At the PBEsol level, Hf3Pt2NiAl3(10-10) surface (P-62m, hexagonal) (slab thickness = 6.1 Å) (remark: doubtful) shows an average DOS within approximately ±0.2 eV of the Fermi level of 0.866 states/eV per atom.

According to PBEsol, Sr2IrGe (Amm2, orthorhombic) has an average DOS within approximately ±0.2 eV of the Fermi level of 0.597 states/eV per atom, a mean Fermi velocity ⟨vF⟩ of 3.794 10⁵ m/s, a polycrystalline shear modulus in the Voigt-Reuss-Hill approximation of 20.10 GPa, a Hill-averaged Young's modulus of 52.58 GPa, a VRH Poisson's ratio of 0.308 and a longitudinal sound velocity vl (polycrystalline) of 3.285 km/s.

According to r²SCAN, CaCo2BP (I4mm) has an average DOS within approximately ±0.2 eV of the Fermi level of 0.324 states/eV per atom.

At the HSE06 level, TiWCu(100) surface (P4/nmm, tetragonal) (slab thickness = 4.7 Å) shows an average DOS within approximately ±0.2 eV of the Fermi level of 0.459 states/eV per atom.

According to r²SCAN, Fe3Sn(10-10) surface (P63/mmc, hexagonal) (slab thickness = 13.9 Å) has an average DOS within approximately ±0.2 eV of the Fermi level of 0.545 states/eV per atom, a spin polarization near the Fermi level of -28.97 % and a highest spin magnetic moment among all atomic sites of 2.776 μ_B.

At the r²SCAN+SOC level, Rb2TcBr2I4(001) surface (C2/m, monoclinic) (slab thickness = 12.6 Å) shows an average DOS within approximately ±0.2 eV of the Fermi level of 1.188 states/eV per atom.

At the OFR2 level, MgLa2Co2 (P4/mbm, tetragonal) shows an average DOS within approximately ±0.2 eV of the Fermi level of 1.066 states/eV per atom.

At the LDA level, MoIr2Al (P4/mmm, tetragonal) shows an average DOS within approximately ±0.2 eV of the Fermi level of 0.320 states/eV per atom and a mean Fermi velocity ⟨vF⟩ of 6.512 10⁵ m/s.

According to HSE06, Sc6As2S(110) surface (C2/m, monoclinic) (slab thickness = 7.0 Å) has an average DOS within approximately ±0.2 eV of the Fermi level of 0.778 states/eV per atom.

According to r²SCAN+SOC, the (101) surface of Au2Sn (I4/mmm) (13.6 Å film) has an average DOS within approximately ±0.2 eV of the Fermi level of 0.329 states/eV per atom.

At the r²SCAN level, La5P4S(110) surface (I4/mmm, tetragonal) (slab thickness = 11.9 Å) shows an average DOS within approximately ±0.2 eV of the Fermi level of 0.227 states/eV per atom.

At the HSE12s level, Co2AgCu (R3m, rhombohedral) shows an average DOS within approximately ±0.2 eV of the Fermi level of 0.260 states/eV per atom, a spin polarization near the Fermi level of -20.00 % and a highest spin magnetic moment among all atomic sites of 2.283 μ_B.